Simulation summary

We ran r2SCAN+rVV10 on Pd_Cd in ordered Mg0.75Cd0.25Te in P-43m (ordered alloy) (remark: this charge state isn't settled) and found that its Bader charge on Pd for defect charge state q = +1 is 0.04 e and its Bader charge on Pd for defect charge state q = 0 is 0.04 e.